Simulation summary

Crystal; Space group; Theory; Remark; Mixing energy relative to Ba3PbO and Ca3PbO in the Pm-3m structure [meV atom⁻¹]
tetragonal Ba2CaPbO; P4/mmm, tetragonal; revPBE+D3(BJ); doubtful: the cell and its end members may not have kept one structure; 75.81
tetragonal BaCa2PbO; P4/mmm, tetragonal; PBEsol; doubtful: the cell and its end members may not have kept one structure; 96.60